We ran PBE0 on Cd2Re2O7 in Fd-3m and found that its μ_spin(Re) is 0.97 μ_B.